First-principles data

HSE06 predicts that Ra<sub>2</sub>PbTeO<sub>6</sub>(110) surface (space group Fm-3m) (9.2 Å thin film) has a surface formation energy of 0.69 J/m2.
vdW-DF-cx gives the (010) surface of orthorhombic ZnGeN2 (space group Pna21) (12.8 Å film) (remark: doubtful: it includes the strain energy of another functional's geometry) a surface formation energy of 2.04 J/m2.
AM05 predicts that Y<sub>2</sub>ZrZn<sub>3</sub>(10-10) surface (space group P-3m1) (12.6 Å thin film) (remark: doubtful: it includes the strain energy of another functional's geometry) has a surface formation energy of 1.61 J/m2.
PBEsol gives KRhSe<sub>2</sub>(11-20) surface (space group R-3m) (3.9 Å thin film) a surface formation energy of 0.58 J/m2.
r2SCAN gives the (110) surface of Cs2RbAsF6 (space group Fm-3m) (6.6 Å film) a surface formation energy of 0.15 J/m2.
MACE-MPA-0 (machine-learned potential) gives Sr<sub>8</sub>Ag(101) surface (space group I4/mmm) (8.4 Å thin film) a surface formation energy of 0.24 J/m2.
r2SCAN predicts that LiYS<sub>2</sub>(110) surface (space group I4<sub>1</sub>/amd) (9.5 Å thin film) has a surface formation energy of 1.00 J/m2.
HSE06 gives In<sub>4</sub>GaTe<sub>5</sub>(010) surface (space group Immm) (12.3 Å thin film) (remark: doubtful: it includes the strain energy of another functional's geometry) a surface formation energy of 0.14 J/m2.
r2SCAN+D3(BJ) predicts that Sn<sub>3</sub>Si<sub>6</sub>C(010) surface (space group Imm2) (5.9 Å thin film) has a surface formation energy of 1.20 J/m2.
MACE-MPA-0 (machine-learned potential) gives TiNi<sub>3</sub>(100) surface (space group I4/mmm) (3.5 Å thin film) a surface formation energy of 2.28 J/m2.
N12 gives Cu<sub>2</sub>CdIn<sub>2</sub>Se<sub>5</sub>(010) surface (space group Cm) (4.1 Å thin film) (remark: doubtful: it includes the strain energy of another functional's geometry) a surface formation energy of 0.22 J/m2.
HISS predicts that PdNiCu<sub>2</sub>(10-10) surface (space group R-3m) (4.5 Å thin film) (remark: doubtful: it includes the strain energy of another functional's geometry) has a surface formation energy of 1.38 J/m2.
HSE06 predicts that Mg<sub>2</sub>Zn<sub>2</sub>Al(100) surface (space group P4/mbm) (16.5 Å thin film) (remark: doubtful: it includes the strain energy of another functional's geometry) has a surface formation energy of 0.99 J/m2.
PET-MAD-S 1.6 (machine-learned potential) predicts that TiNbSi(10-10) surface (space group P-62m) (17.6 Å thin film) has a surface formation energy of 2.60 J/m2.
PET-OMAD-S (machine-learned potential) predicts that In<sub>2</sub>AlAs<sub>2</sub>Sb(010) surface (space group Cm) (6.5 Å thin film) has a surface formation energy of 0.55 J/m2.
r2SCAN gives YWC<sub>2</sub>(110) surface (space group Pnma) (4.3 Å thin film) a surface formation energy of 2.18 J/m2.
PET-OMAD-S (machine-learned potential) gives Ba<sub>5</sub>Mg<sub>4</sub>In<sub>4</sub>(101) surface (space group C2/m) (9.4 Å thin film) (remark: doubtful: the cells may differ in a second way, such as a distortion that only some of them made, so their differences needn't come from the stated change) a surface formation energy of 0.42 J/m2.
PBEsol predicts that the (10-10) surface of RhCo3Pt2 (space group P-3m1) (9.2 Å film) has a surface formation energy of 2.38 J/m2.
LDA gives GaAl<sub>4</sub>PAs<sub>4</sub>(100) surface (space group Imm2) (8.0 Å thin film) (remark: doubtful: it includes the strain energy of another functional's geometry) a surface formation energy of 0.94 J/m2.
HISS predicts that MgHfCuZn(110) surface (space group F-43m) (9.0 Å thin film) (remark: doubtful: it includes the strain energy of another functional's geometry) has a surface formation energy of 1.61 J/m2.
PBEsol predicts that the (100) surface of SrAgTaS4 (space group P21/m) (11.8 Å film) has a surface formation energy of 0.52 J/m2.
r2SCAN+SOC gives ScHfRhZn(110) surface (space group P4mm) (6.9 Å thin film) a surface formation energy of 1.60 J/m2.
vdW-DF-cx gives Zr<sub>3</sub>Co<sub>2</sub>PdAl<sub>3</sub>(10-10) surface (space group P-62m) (18.0 Å thin film) (remark: doubtful: it includes the strain energy of another functional's geometry) a surface formation energy of 2.54 J/m2.
MEAM (force field) predicts that CoNi<sub>4</sub>(110) surface (space group I4/m) (7.8 Å thin film) has a surface formation energy of 2.13 J/m2.
vdW-DF3-opt1 predicts that HfPd<sub>2</sub>Si<sub>2</sub>(100) surface (space group I4/mmm) (3.9 Å thin film) (remark: doubtful: it includes the strain energy of another functional's geometry) has a surface formation energy of 1.79 J/m2.
r2SCAN predicts that NbMnAs(10-10) surface (space group P-62m) (22.3 Å thin film) (remark: not the ground state; doubtful) has a surface formation energy of 1.37 J/m2.
HSE06 predicts that La<sub>3</sub>Pd(100) surface (space group Pnma) (10.8 Å thin film) (remark: doubtful: it includes the strain energy of another functional's geometry) has a surface formation energy of 0.86 J/m2.
PET-OMat-S (machine-learned potential) predicts that GaBNP(11-20) surface (space group P3m1) (6.4 Å thin film) has a surface formation energy of 0.94 J/m2.
r2SCAN predicts that the (10-11) surface of corundum-type V2O3 (space group R-3c) (4.0 Å film) has a surface formation energy of 1.67 J/m2.
HSE06 predicts that Ir<sub>3</sub>Zn(100) surface (space group I4/mmm) (5.7 Å thin film) (remark: doubtful: it includes the strain energy of another functional's geometry) has a surface formation energy of 2.77 J/m2.
SevenNet-l3i5 (machine-learned potential) gives LaCo<sub>2</sub>Ga<sub>5</sub>(010) surface (space group Immm) (17.1 Å thin film) a surface formation energy of 1.03 J/m2.
PET-MAD-S 1.6 (machine-learned potential) predicts that BaAuZnIn(11-20) surface (space group R3m) (4.5 Å thin film) has a surface formation energy of 0.70 J/m2.